DFT results

## SiH3 adsorbed on Ni-terminated δ-Ni2Si(100) (axes b < a < c) precovered with 7.6 CH3 per nm², 1.05 nm² cell
rev-vdW-DF2 results
remark: the search may have missed a lower arrangement of the layer
d(Si_ads–Ni_surf), shortest: 2.24 Å
shortest adsorbate-surface Si-Si bond length: 2.91 Å
d(H_ads–Ni_surf), shortest: 1.55 Å
max. Si-H bond length (adsorbate): 1.71 Å